compound, system, functional, remark, excess s-electron population in the atomic sphere over that of the same atom in the absence of the defect
amorphous InGaZnO₄ generated with a cooling rate of 270 K/ps, "In atom (with a share of the trapped electrons; neighbours O at 2.26, 2.41, 2.52 and 2.54 Å; nearest metal In at 3.18 Å; 2.66 Å from the defect) at interstitial H (charge -1; as a hydroxyl; nearest metals Zn at 2.6 Å, In at 2.7 Å, In at 2.7 Å, In at 2.7 Å and In at 2.9 Å)", DFT (r2SCAN), "a learned potential made the glass; it may ionize in a larger cell; metals trap two of the electrons, and in HSE06 such forms are almost never as stable as charge +1", 0.35